amorphous gallium zinc oxide with an atomic Ga:Zn ratio of 5:1, O atom (of a hydroxyl; neighbours Ga at 1.92 Å (which has 4 O), Ga at 2.17 Å (4 O); H at 0.974 Å; 0.97 Å from the defect) at interstitial H (charge -1; as a hydroxyl; nearest metals Ga at 2.3 Å, Zn at 2.4 Å, Ga at 2.5 Å, Ga at 2.6 Å and Ga at 2.7 Å)
functional: DFT (r2SCAN)
remark: such values missed their lab check; a learned potential made the glass; metals trap two of the electrons, and in HSE06 such forms are almost never as stable as charge +1; includes a lasting rearrangement of the glass; the sign means little, as η is near 1
¹⁷O C_Q: 6.25 MHz
EFG tensor asymmetry: 0.99

amorphous oxide with a metal composition of In:Ga:Zn = 5:1:6, O atom (bonded to 1 In and 2 Zn; to 2 In and 2 Zn without the defect; 3.41 Å from the defect) at interstitial H (charge -1; as H on metal; nearest metals Zn at 1.6 Å, Zn at 1.7 Å, In at 2.7 Å, In at 3.4 Å and Ga at 3.6 Å)
functional: HSE06 on r2SCAN geometries
remark: such values missed their lab check; a learned potential made the glass; usually not the lowest form at this charge; includes a lasting rearrangement of the glass
¹⁷O C_Q: 3.91 MHz

amorphous indium zinc oxide with an atomic In:Zn ratio of 1:3, O atom (bonded to 1 In and 3 Zn; 3.96 Å from the defect) at an O vacancy holding two H (charge 0; as two H on metals; the missing O was bonded to 3 In and 1 Zn; nearest metals In at 2.1 Å, Zn at 2.1 Å, In at 2.2 Å, In at 2.6 Å and Zn at 2.9 Å)
functional: LAK on r2SCAN geometries
remark: such values missed their lab check; a learned potential made the glass
¹⁷O C_Q: -2.31 MHz

amorphous InGaZnO4 (cooled at 270 K/ps), O atom (bonded to 3 In and 1 Zn at 1.94 to 2.33 Å), defect-free, quenched sample 5
functional: HSE06 on r2SCAN geometries
remark: such values missed their lab check; a learned potential made the glass
¹⁷O C_Q: 2.09 MHz

Ga2O3 in the amorphous phase, O atom (bonded to 3 Ga; 2.37 Å from the defect) at an O vacancy (charge +2; the missing O was bonded to 3 Ga; nearest metals Ga at 2.4 Å, Ga at 2.4 Å, Ga at 3.0 Å, Ga at 3.2 Å and Ga at 3.5 Å)
functional: DFT (r2SCAN)
remark: such values missed their lab check; a learned potential made the glass; includes a lasting rearrangement of the glass
¹⁷O C_Q: 5.45 MHz
EFG tensor asymmetry: 0.85

amorphous oxide with a metal composition of In:Ga:Zn = 1:1:4, O atom (bonded to 2 Ga and 1 Zn; 3.16 Å from the defect) at interstitial H (charge -1; as H on metal; nearest metals Ga at 1.6 Å, Zn at 2.6 Å, Zn at 2.9 Å, Zn at 3.0 Å and Zn at 3.0 Å)
functional: DFT (r2SCAN)
remark: such values missed their lab check; a learned potential made the glass; usually not the lowest form at this charge
¹⁷O C_Q: 5.64 MHz
EFG tensor asymmetry: 0.34

amorphous In-Ga-Zn oxide (In:Ga:Zn = 5:1:3), O atom (bonded to 3 In; 2.00 Å from the defect) at interstitial H (charge +1; as a hydroxyl; nearest metals In at 2.6 Å, Zn at 2.6 Å, In at 2.6 Å, In at 2.6 Å and In at 2.7 Å)
functional: HSE06 on r2SCAN geometries
remark: such values missed their lab check; a learned potential made the glass
¹⁷O C_Q: 3.98 MHz

amorphous In-Ga oxide (In:Ga = 1:5), O atom (bonded to 3 Ga; 2.64 Å from the defect) at interstitial H (charge -1; as H on metal; nearest metals Ga at 1.6 Å, Ga at 2.0 Å, Ga at 2.4 Å, In at 3.1 Å and Ga at 3.2 Å)
functional: LAK on r2SCAN geometries
remark: such values missed their lab check; a learned potential made the glass; usually not the lowest form at this charge
¹⁷O C_Q: 4.39 MHz